DFT results

compound & system & functional & remark & intrinsic activation barrier (referenced to the adsorbed reactants) [eV] & relative TS energy (separated reactants = 0) [eV] & reverse barrier height measured from the adsorbed product state [eV] \\
\hline
α-quartz SiO2(0001) with 9.7 F per nm² & etch step (*O)SiF3 + H(g) → *O• + SiHF3(g) (H• breaking the last Si-O back bond, from the Si side; once the site has reacted with 1 HF), 1.44 nm² cell & HSE06-D3(BJ)//r2SCAN+rVV10 & this method missed its lab check on barriers; a lower path may exist; its electronic state is in doubt; semilocal DFT tends to lower or remove radicals' barriers & 2.47 & 2.46 & 0.76 \\